First-principles data

Task: estimate the HSE06 on r²SCAN geometries result for an In atom (neighbours O at 2.08, 2.13, 2.13, 2.18, 2.25 and 2.49 Å; nearest metal Zn at 3.09 Å; 5.25 Å from the defect) at an O vacancy (charge +1; the missing O was bonded to 1 In and 2 Zn; nearest metals Zn at 1.8 Å, In at 2.1 Å, Zn at 2.5 Å, In at 3.5 Å and In at 3.5 Å) in amorphous In-Zn-O with In:Zn = 2:1 (remark: not checked against measurements; a learned potential made the glass; this method's Ga and In couplings were 30 to 70% too small in two measured radicals; the isotropic part lacks core polarization; this form is never the stable one in HSE06).
Answer: ¹¹⁵In isotropic hyperfine coupling constant 35.1 MHz, A_min(¹¹⁵In) (hyperfine principal value of smallest magnitude) 33.7 MHz, principal value of A(¹¹⁵In) with the second-largest magnitude 33.8 MHz and ¹¹⁵In HFCC (largest-magnitude principal component) 37.7 MHz

Q: What does HSE06 on r²SCAN geometries give for an In atom (neighbours O at 2.05, 2.08, 2.12, 2.13 and 2.45 Å; nearest metal Ga at 3.03 Å; 4.11 Å from the defect) at an O vacancy (charge +1; the missing O was bonded to 1 In and 3 Zn; nearest metals Zn at 2.0 Å, In at 2.1 Å, Zn at 2.2 Å, Zn at 2.5 Å and Zn at 3.4 Å) in amorphous InGaZnO4 (remark: not checked against measurements; a learned potential made the glass; it may ionize in a larger cell; this method's Ga and In couplings were 30 to 70% too small in two measured radicals; the isotropic part lacks core polarization; this form is never the stable one in HSE06)?
A: The ¹¹⁵In isotropic hyperfine coupling constant is 115 MHz, the A_min(¹¹⁵In) (hyperfine principal value of smallest magnitude) is 113 MHz, the principal value of A(¹¹⁵In) with the second-largest magnitude is 114 MHz and the ¹¹⁵In HFCC (largest-magnitude principal component) is 118 MHz.